DFT results

Fe$_5$GaP (P4/mmm), neutral iron-on-phosphorus antisite ($\mathrm{Fe_{P}}$), 28-atom cell / OFR2 / density of states N(E) averaged over approximately E$_F$ ± 0.4 eV 0.592 states/eV per atom / electron spin polarization in an energy window around E$_F$ -39.84 % / M$_{tot}$ per cell 45.83 Bohr magnetons / largest atomic spin magnetic moment 2.421 Bohr magnetons
W5Mo3 (R32), neutral Mo vacancy, 32-atom cell / HSE06 / density of states N(E) averaged over approximately E$_F$ ± 0.4 eV 0.411 states/eV per atom